DFT results

We ran rev-vdW-DF2//r²SCAN+rVV10 on the reaction Si2H6(g) → SiH3* + SiH3* (dissociative adsorption) at the two atoms of one dimer (bare Si and bare Si) on otherwise Cl-covered Si(001)-2×1 (2.36 nm² cell) (remark: not checked against measurements) and found that its binding energy before reaction (negative if bound) is -0.67 eV and its reaction energy from separated reactants to product is -2.47 eV.

When the etch step (*O)3Si(OH) + H2O(g) → (*O)2Si(OH)2 + *OH (H2O breaking the Si-O back bond, with a neighbouring group of the surface as the proton's relay) on α-cristobalite SiO<sub>2</sub>(101) slab terminated by 4.9 single Si–OH groups per nm² of surface (simulation box with 1.63 nm² in-plane area) is calculated with HSE06-D3(BJ)//r²SCAN+rVV10 with a CCSD(T) cluster correction (remark: not checked against measurements), the binding energy of the reactant to the surface (negative if bound) is -0.68 eV and the product energy relative to the separated reactants is 0.64 eV.

We ran HSE06-D3(BJ)//r²SCAN+rVV10 on the etch step (*N)SiF3 + H2O(g) → *NH + SiF3(OH)(g) (H2O breaking the last Si-N back bond; once the site has reacted with 2 HF; the site also has a dative bond to *NH2) on amorphous Si3N4 with 4.3 NH2 and 4.3 NH per nm² (at the Si that starts bonded to F at 1.61, F at 1.61, F at 1.63, N at 1.73 and N at 2.15 Å, whose 1.73 Å bond breaks, 1.16 nm² cell) (remark: not checked against measurements; one patch of a glass that a learned potential made; one site of one small amorphous model; the surface is metastable, as it has a lower form) and found that its binding energy of the reactant to the surface (negative if bound) is -0.42 eV.

We ran rev-vdW-DF2//r²SCAN+rVV10 on the reaction Si-H* + Hf(NEtMe)4 → Si-Hf(NEtMe)3* + HNEtMe (ligand exchange on a hydrogen-ended surface) on Si<sub>0.5</sub>Ge<sub>0.5</sub> (100) (2x1, H termination, 1 H/dimer atom) (slab model with a 1.22 nm² lateral cell) (remark: not checked against measurements; one random arrangement of the alloy) and found that its binding energy before reaction (negative if bound) is -0.81 eV, its E(separated products) − E(separated reactants) is -0.14 eV, its reaction energy at the most stable site found, from separated reactants to separated products is -0.29 eV, its E(adsorbed products) − E(separated reactants), before desorption is -0.48 eV and its energy cost of desorbing the gaseous product from the surface is 0.34 eV.